[r2SCAN + spin-orbit coupling] monoclinic La2AgS4 (P2_1/c): valence-band spin splitting = 0.00 meV, α (VB spin splitting) = 0.00 eV Å, spin splitting ΔCB = 0.00 meV, conduction-band spin-splitting coefficient α = 0.00 eV Å